Simulation summary

| compound | system | method | remark | result |
|---|---|---|---|---|
| SiO$_{2}$/Si$_{3}$N$_{4}$ stack | Si atom (bonded to 3 N at 1.72 to 1.75 Å and 1 Se at 2.29 Å; bonded to the added Se; 6.0 Å into the amorphous Si3N4 from the other interface) at an N dangling bond (backed by two Si) with Se in place of the N (charge +1; spin moment 1 μB; 5.5 Å into the amorphous Si3N4 from the interface) in a stack | HSE06 ΔSCF | atoms' shifts narrowly missed their lab check; one small model of the interface; the mean of any spin-split line; the frozen core made Si's shifts 12% too large in test molecules | Si 2p core-level shift relative to the same atom in the defect-free structure 0.49 eV |
| SiO$_{2}$ on the polar planes of SiC (4H polytype) | Si atom (bonded to 3 C at 1.90 to 1.96 Å and 1 Si at 2.49 Å; 1.9 Å from the defect's centre; 6.4 Å into the 4H-SiC from the interface at the C face (000-1) of 4H-SiC) at a C vacancy (charge -2; 6.4 Å into the 4H-SiC from the interface at the Si face (0001) of 4H-SiC) in a stack | r2SCAN ΔSCF on HSE06 geometries | atoms' shifts narrowly missed their lab check; one small model of the interface; the frozen core made Si's shifts 12% too large in test molecules | shift in the silicon 2p core-electron binding energy from its mean inside the pristine 4H-SiC -1.76 eV |